Computed values

Calculations on PtNiZn3 (C2/c) with r²SCAN+rVV10 (remark: doubtful: it includes the strain energy of another functional's geometry) yield an energy of formation of -0.37 eV/atom. Calculations on a neutral vacancy on the Se sublattice (site 2 of 5) in Hf3Sn2Se5Te5 (P1) (30-atom cell, from the pure elements) with rev-vdW-DF2 (remark: doubtful: it includes the strain energy of another functional's geometry) yield a defect formation energy of 0.14 eV.